Calculated properties

| compound | space group | system | functional | remark | result |
|---|---|---|---|---|---|
| reaction Ni(CH3NC(CH3)NCH2)(Me-amd)* → Ni(Me-amd)* + CH3NC(CH3)NCH2* on Ni/Si-terminated NiSi(010) (axes b < a < c) | - | Me-amd: N,N'-dimethylacetamidinate | harmonic transition-state theory on rev-vdW-DF2 | this method missed its lab check on barriers; the surface itself rearranges; the path may rise further; only an estimate, as no saddle converged | log10(k<sub>f</sub>/s⁻¹) at 200 °C 11.8; log10(k<sub>f</sub>/s⁻¹) at 300 °C 11.9; log10(k<sub>f</sub>/s⁻¹) at 400 °C 11.9; log10(k<sub>rev</sub>/s⁻¹) at 300 °C, per site at unit coverages 2.1 |
| an adatom of Pt on free-standing monolayer PdSe2 (pentagonal) | - | - | r2SCAN+rVV10 | the same atoms are lower as another defect; depends on the cell's size; not checked against measurements | binding energy of the free neutral atom to the sheet (positive if bound) 4.16 eV |
| acid hydrolysis of the Si–O bond in the SiO<sub>2</sub> cluster model Si(OSiH<sub>3</sub>)F<sub>2</sub>-OSiH<sub>3</sub> by aqueous H<sub>3</sub>O⁺ | - | plus 2 explicit H2O, etchant conc. 1 M, proceeding associatively | LC-ωPBE-D3(BJ)/SMD//B3LYP-D4 | this method missed its lab check; probably too high, as the hydronium must stay beside the bond | relative Gibbs energy of the pre-reactive complex (25 °C, separated reactants as zero) 35.9 kJ mol⁻¹; G<sub>rel</sub> of the 1st TS (forming Si–O bond, 25 °C, zero at separated reactants) 81.5 kJ mol⁻¹; Gibbs energy change from the separated reactants to the first intermediate (adduct) at 25 °C 75.7 kJ mol⁻¹; ΔG‡(TS2, H transfer) measured from the separated reactants at 25 °C 76.0 kJ mol⁻¹; ΔG of the second intermediate vs. separated reactants (adduct, 25 °C) 75.8 kJ mol⁻¹; Int3 adduct free energy vs. free reactants (25 °C) 79.4 kJ mol⁻¹ |
| gaseous RuO2Cl2 | - | name: dichlorodioxoruthenium | G0W0@ωB97X-D3(BJ)//ωB97X-D3(BJ) | not checked against measurements | ionization energy of occupied level 13, counted from the highest, degenerate levels grouped 25.4 eV; ionization energy of occupied level 14, counted from the highest, degenerate levels grouped 29.9 eV; ionization energy of occupied level 15, counted from the highest, degenerate levels grouped 30.7 eV |
| Pd 6-atom cluster supported on TiN(111) with a complete O layer occupying the next layer of N sites | - | most stable configuration found, no reaction with the surface | r2SCAN+rVV10 | this method missed its lab check; this method wrongly makes the bulk metal magnetic; an idealized termination | formation energy per atom relative to the bulk metal 1.74 eV |
| HfO2 | Pca21 | Al on Hf's site next to Sc on Hf's site, charge -1, spin 1/2, about C1 symmetry, nucleus: O with 1 Al at 1.91 Å, 1 Hf at 2.29 Å and 1 Sc at 2.57 Å, with the most spin | DD-PBE0 on HSE06 geometries | this charge is never the stable one; the electron may be partly the host's own | isotropic hyperfine interaction with the oxygen-17 nucleus -45.0 MHz; ¹⁷O anisotropic HFCC A<sub>aniso</sub> (A∥ = A<sub>iso</sub> + 2A_aniso) -115 MHz; eQV_zz/h at the ¹⁷O nucleus -12.2 MHz; Voronoi spin population of the atom 0.749 electrons |
| alpha-alumina | - | pair made of the H interstitial and a Hf dopant on an Al site (H<sub>i</sub>–Hf<sub>Al</sub>), total spin moment of 1 μB in the +1 charge state and 0 μB in the 0 charge state | DFT (r2SCAN) | one charge is never the lowest (negative U) | ΔQ in the one-dimensional configuration coordinate diagram (+1/0) 2.15 amu^½ Å; ΔR<sub>max</sub> between charge states +1 and 0 0.22 Å |
| heavily rhenium-doped ZnO (P63mc, 2.78% of the zinc replaced, 1.2×10²¹ dopant atoms/cm³) | - | neutral dopant array, unrelaxed cell (undoped r2SCAN lattice), site symmetry 1, SOC off | DFT (r2SCAN) | not checked against measurements; another form is close in energy, and other methods may prefer it | calculated average minority-spin in-gap impurity band energy relative to the VBM 1.35 eV; calculated bottom of the in-gap minority-spin impurity band, measured from the valence band maximum 0.87 eV; calculated energy above E<sub>v</sub> of the top of the minority-spin impurity band in the band gap 1.46 eV; occupancy of the minority-spin in-gap impurity band 100 %; Re contribution to the minority-spin impurity band in the band gap 26 %; fraction of the minority-spin in-gap impurity band localized on the nearest neighbors of Re 16 % |
| decomposition of surface-bound MoO<sub>2</sub>Cl<sub>2</sub> to surface-bound MoO<sub>2</sub>Cl and Cl on Mo(321) with 7.2 coadsorbed CO per nm² | - | slab area 1.11 × 10⁻¹⁴ cm² per cell | rev-vdW-DF2 | the barrier may be too high, as the path starts above the reactants' lowest state; the surface itself rearranges; the layer rearranges into a higher form than its reference, and a lower one may exist | stretched Mo-Cl bond length in the TS geometry (bond breaking) 3.06 Å; magnitude of the imaginary frequency at the transition state in the rigid-slab approximation 50 cm^-1; net Bader charge of the adsorbate at the transition state -2.02 e; ZPE correction to E<sub>a</sub>,fwd -0.02 eV |
| cubic yttrium oxide | - | pair made of a F dopant on an O site and an Al dopant on an Y site (F<sub>O</sub>–Al<sub>Y</sub>), charge +1, on the Y site with 6 O at 2.25 to 2.33 Å, atom: Al with 4 O at 1.82 to 1.88 Å, part of the defect | r2SCAN ΔSCF | such values missed their lab check, which had only other elements | ΔE<sub>B</sub>(Al 2p) relative to Al_Y (q = 0) 0.18 eV; Al 2p initial-state CLS vs. Al_Y (q = 0) 0.16 eV; core-hole screening contribution to the Al 2p binding-energy shift with respect to substitutional Al_Y with charge 0 0.02 eV |
| ordered ZnSe<sub>0.25</sub>S<sub>0.75</sub> | P-43m | C dopant on a S site (C<sub>S</sub>), ordered phase of the alloy | DD-RSH-CAM | a charge may not be stable; a further charge may be stable | max. stable charge state q 4 e |
| atomic F adsorbed on stepped Ir(211) | - | F coverage 9.6 atoms/nm² (7 per cell), most weakly bound adatom at its most stable site, the rest staying adsorbed | rev-vdW-DF2 | - | maximum displacement d<sub>max</sub> of any host atom in response to all F in the supercell 0.19 Å; host deformation energy E<sub>def</sub> (per cell, all F atoms combined) 0.66 eV |
| amorphous In-Ga oxide (In:Ga = 2:1) | - | O atom (bonded to 3 In and 1 Ga; 3.23 Å from the defect) at interstitial H (charge +1; as a hydroxyl; nearest metals In at 2.5 Å, In at 2.6 Å, Ga at 2.6 Å, In at 3.0 Å and In at 3.3 Å) | HSE06 on r2SCAN geometries | such values missed their lab check; a learned potential made the glass | ¹⁷O QCC (C_Q) 2.08 MHz |
| a Si vacancy near the interface of Al2O3 on Si(001) | - | 3.0 Å into the Si from interface 2, the lower (001) face of Si against Al2O3, at a site bonded to 4 Si | hybrid DFT (HSE06) | one site in one model; includes a wider rearrangement of the stack; this method missed its lab check | vertical (Franck–Condon) transition level from charge state -1 to -2, above E<sub>V</sub> of Si 1.04 eV; Franck-Condon relaxation energy in charge state -2 after the vertical transition from -1 0.24 eV; vertical (Franck–Condon) transition level from charge state -2 to -1, above E<sub>V</sub> of Si 0.57 eV; Franck-Condon relaxation energy in charge state -1 after the vertical transition from -2 0.24 eV; ΔQ = (Σ m<sub>i</sub> ΔR_i²)^½ between charge states -1 and -2 2.3 amu^½ Å |
| Sn in place of one Ti atom 4.6 Å below the Si/Ti-terminated C54-TiSi2(131) surface | - | axes a < b < c | r2SCAN+rVV10 on rescaled rev-vdW-DF2 geometries | the same calculation in rev-vdW-DF2 missed its lab check on pure metals | E<sub>sub</sub> (Sn replacing Ti, solid α-Sn and solid Ti references) 4.39 eV |
| HfSiO4 | I41/amd | Ni on Hf's site, charge -1, spin 3/2, about Cs symmetry, nucleus: Ni with 6 O at 1.99 to 2.13 Å, part of the defect and with the most spin | hybrid DFT (HSE06) | transition-metal guests' couplings missed their lab check; much of the isotropic part may be the PAW potential's error; the orbital term is left out, and may be large | Fermi contact term for ⁶¹Ni 73.2 MHz |
| amorphous multicomponent oxide with In, Ga and Zn cations in a mole ratio of 5:1:6 | - | O atom (bonded to 2 In and 2 Zn; 3.53 Å from the defect) at interstitial H (charge +1; as a hydroxyl; nearest metals Zn at 2.4 Å, Ga at 2.6 Å, Zn at 2.6 Å, Zn at 2.7 Å and In at 2.8 Å) | HSE06 on r2SCAN geometries | such values missed their lab check; a learned potential made the glass | ¹⁷O QCC (C_Q) -2.23 MHz |
| amorphous Ga-Zn oxide (Ga:Zn = 2:1) | - | O atom (bonded to 2 Ga and 1 Zn; 3.10 Å from the defect) at an O vacancy holding one H (charge +1; as H on metal; the missing O was bonded to 2 Ga and 2 Zn; nearest metals Ga at 2.2 Å, Zn at 2.4 Å, Ga at 2.4 Å, Zn at 2.6 Å and Ga at 3.5 Å) | DFT (r2SCAN) | such values missed their lab check; a learned potential made the glass | ¹⁷O QCC (C_Q) 4.79 MHz; electric field gradient asymmetry parameter 0.41 |
| TS of the ligand exchange WO(C<sub>2</sub>H<sub>5</sub>)F<sub>3</sub>(g) + Zn(C<sub>2</sub>H<sub>5</sub>)<sub>2</sub>(g) → WO(C<sub>2</sub>H<sub>5</sub>)<sub>2</sub>F<sub>2</sub>(g) + Zn(C<sub>2</sub>H<sub>5</sub>)F(g) | - | singlet reaction channel | ωB97X-D3(BJ) | - | breaking tungsten–fluorine bond distance 1.93 Å; breaking-bond W-F MBO 0.78; breaking zinc–carbon bond distance 1.99 Å; breaking-bond Zn-C MBO 0.87; r_W–C (forming bond) 3.03 Å; forming-bond W-C Mayer BO 0.13 |
| α-cristobalite SiO2(101) with 4.9 single silanols per nm² | - | O atom (in CH3O3Zn; bonded to C, O and Zn) of the adsorbed product of the step O-ZnMe* + O3 → O-Zn(OOOMe)* (earlier: ZnMe2 binds at O-H and loses Me as CH4), coverage 0.61 per nm² | r2SCAN ΔSCF on r2SCAN+rVV10 geometries | not checked against measurements; the product may have lower forms | initial-state contribution to the O 1s core-level shift relative to O bonded to O in gas-phase O<sub>3</sub> -0.32 eV |
| amorphous oxide of In and Zn in the atomic ratio 1:2 | - | O atom (bonded to 3 In and 1 Zn; 3.18 Å from the defect) at an O vacancy with one H 4.2 Å away (charge -1; as H on metal; the missing O was bonded to 2 In and 2 Zn; the metals nearest to the vacant site are In at 1.6 Å, Zn at 2.0 Å, Zn at 2.5 Å, In at 3.1 Å and Zn at 3.3 Å) | HSE06 on r2SCAN geometries | such values missed their lab check; a learned potential made the glass; it may ionize in a larger cell; metals trap two of the electrons, and in HSE06 such forms are almost never as stable as charge +1 | ¹⁷O QCC (C_Q) 1.97 MHz |
| zinc-blende silicon carbide | - | H interstitial (H<sub>i</sub>), total spin moment of 1 μB in the 0 charge state and 0 μB in the -1 charge state, with a metastable structure in the 0 charge state | HISS | one charge is never the lowest (negative U); such values missed their lab check | reorganisation energy λ for q = 0, starting at the q = -1 equilibrium geometry 0.61 eV; HR factor, q = 0, starting at the q = -1 geometry 8.5; effective harmonic phonon energy of the q = 0 potential energy curve in the 0/-1 configuration coordinate diagram 67 meV; reorganisation energy λ for q = -1, starting at the q = 0 equilibrium geometry 0.59 eV; HR factor, q = -1, starting at the q = 0 geometry 8.2; effective harmonic phonon energy of the q = -1 potential energy curve in the 0/-1 configuration coordinate diagram 68 meV |
| GaAs (space group F-43m) doped with P to 1.4×10²¹ cm⁻³ (6.25% substitution of As) | - | periodic dopants in charge state q = 0, undoped lattice parameters from r2SCAN, w/o SOC | DFT (r2SCAN) | not checked against measurements | host-core-aligned shift of the valence band maximum (VBM) with doping -0.026 eV; retained spectral weight at the valence band maximum (VBM) 99 %; P share of the VB edge 3.9 %; CBM energy of the doped crystal relative to the pristine CBM, after alignment at the host cores -0.004 eV; retained spectral weight at the conduction band minimum (CBM) 100 %; proportion of the CBM wavefunction residing on P 3.3 % |
| amorphous InGaZnO4 | - | O atom (bonded to 3 In; 3.89 Å from the defect) at an O vacancy (charge +2; the missing O was bonded to 1 In, 1 Ga and 2 Zn; nearest metals Zn at 2.2 Å, Zn at 2.4 Å, Ga at 2.5 Å, In at 2.6 Å and Ga at 3.5 Å) | DFT (r2SCAN) | not checked against measurements; a learned potential made the glass; without the cell's charged background, about 0.2 eV higher per unit of positive charge; with the core hole its sign may differ | initial-state O 1s core-level binding energy shift relative to the O average in the defect-free film 0.36 eV; defect-induced initial-state shift in the O 1s binding energy of the same atom 0.22 eV |